First-principles data

[rev-vdW-DF2] Al(CH3)2Cl adsorbed on Ru(0001) (remark: this method missed its lab check; some starts fell apart, so it may be short-lived): adsorbate binding energy (negative = attractive) = -1.87 eV, formation energy taking Al(s), CH4(g), HCl(g) and H2(g) as the reference states = -1.73 eV
[RPBE-D3//r2SCAN+rVV10] CH3F on trimethylsilylated α-cristobalite SiO2(101) (2.4 OSiMe3 and 2.4 OH per nm²), not dissociated, surface concentration 0.61E14 cm-2 (remark: not checked against measurements; one of several forms of this termination): electronic adsorption energy ΔE_ads, exothermic negative = -0.32 eV
[rev-vdW-DF2//r2SCAN+rVV10] TaCl5 adsorbed on Si(100)-(2×1), with one OH and one H on each dimer, and every OH on the same side of the row, coverage 0.85 per nm², intact (remark: not checked against measurements): electronic adsorption energy ΔE_ads, exothermic negative = -1.35 eV
[RPBE//rev-vdW-DF2] F atom adsorbed on Mo(110) at a F precoverage of 10.7 nm⁻², 1.12 nm² of surface per periodic cell (remark: the same calculation in rev-vdW-DF2 missed its lab check on clean surfaces; the layer rearranges into a higher form than its reference, and a lower one may exist; the layer has a lower arrangement that the search missed): adsorbate binding energy (negative = attractive) = -4.41 eV, adsorption energy relative to that on the clean surface (positive = destabilized) = 0.20 eV
[r2SCAN+rVV10] SiH4 adsorbed on chlorinated α-Al2O3(0001), with 5.1 terminal Cl and 5.1 bridging OH per nm², not dissociated, surface concentration 0.73E14 cm-2 (remark: not checked against measurements): electronic adsorption energy ΔE_ads, exothermic negative = -0.19 eV
[RPBE-D3//r2SCAN+rVV10] CoCp2 adsorbed on amorphous Si3N4 with 4.3 NH2 and 4.3 NH per nm², not dissociated, surface concentration 0.86E14 cm-2 (remark: not checked against measurements; one small patch, and a learned potential made the glass; the surface is metastable, as it has a lower form): electronic adsorption energy ΔE_ads, exothermic negative = -0.74 eV
[RPBE//rev-vdW-DF2] ZnCl2(ads) on Cu(111) (remark: the same calculation in rev-vdW-DF2 missed its lab check; some starts fell apart, so it may be short-lived): adsorbate binding energy (negative = attractive) = -0.25 eV, E_form (ref. Zn(s), HCl(g), H2(g)) = -1.31 eV
[RPBE-D3//r2SCAN+rVV10] CO adsorbate on a hydroxylated monoclinic HfO2(-111) surface with terminal and bridging OH coverages of 2.3 and 2.3 per nm², respectively, not dissociated, surface concentration 0.76E14 cm-2 (remark: not checked against measurements): electronic adsorption energy ΔE_ads, exothermic negative = -0.44 eV
[RPBE-D3//r2SCAN+rVV10] SiH4/H:4H-SiC(000-1), with each top-layer C bonded to a single H, not dissociated, surface concentration 1.02E14 cm-2 (remark: not checked against measurements): electronic adsorption energy ΔE_ads, exothermic negative = -0.20 eV